We ran HISS on fluorine interstitial (F_i) in amorphous In2O3 (site occupied as fluoride at defect charge -1, In cations 2.29, 2.31 and 2.35 Å from F, electron chemical potential at the CBM, ½F2 reference state) (remark: a learned potential made the glass; not checked against measurements; one site in one model) and found that its defect formation energy, q = -1 is -3.55 eV.

When the CH3C(C)CHC(C)CH3/Ru(0001) adsorption system is calculated with optB88-vdW//rev-vdW-DF2 (remark: the same calculation in rev-vdW-DF2 missed its lab check), the formation energy relative to CH4(g) and H2(g) is 4.79 eV.

We ran rev-vdW-DF2 on SiI on a C54 TiSi2(131) surface terminated by both Si and Ti atoms (indexed with a < b < c) (remark: this method missed its lab check; the surface itself rearranges; some starts fell apart, so it may be short-lived) and found that its formation energy referenced to gas-phase SiH4, HI and H2 is -1.72 eV.

When SiCH3 on C/Mo(110) at an C precoverage of 12.5 atoms/nm² (cell cross-section 1.12 nm^2) is calculated with optB88-vdW//rev-vdW-DF2 (remark: the same calculation in rev-vdW-DF2 missed its lab check on clean surfaces; the surface itself rearranges; the layer rearranges into a lower form than its reference; the layer has a lower arrangement that the search missed; may include a further rebuilding of the surface), the formation energy referenced to gas-phase CH4, SiH4 and H2 is -1.54 eV and the E_ads − E_ads(clean surface), positive if weaker is -0.29 eV.